- sodium cesium niobium oxide Na₂CsNbO₄ (I4̄2m): HSE06 calculated lowest direct bandgap 5.441 eV
- potassium zinc fluoride K₃ZnF₆ (P1̄), (001) biaxial strain, ε∥ = +3%, ε⊥ = 0: r2SCAN+D3(BJ) (remark: doubtful: a missing or small moment may come from starting with too little spin, or none) calculated energy band gap 0.0 eV
- ordered W₀.₂Mo₀.₈ (C2/m): EAM (force field) volume per atom 16 Å3/atom
- magnesium gallium nitride Mg₆Ga₂N (Fm3̄m): PBEsol volume per atom 17 Å3/atom
- Al₃PSb₂ (P3m1): OFR2 volume per atom 26 Å3/atom
- TiSe2I2 (C2/m): r2SCAN+D3(BJ) ΔHf -0.9 eV atom⁻¹
- AlPSe₄ (I4̄): r2SCAN calculated lowest direct bandgap 1.996 eV
- NbPt3 (P4/mmm): PET-MAD-S 1.6 (machine-learned potential) compression modulus 194 GPa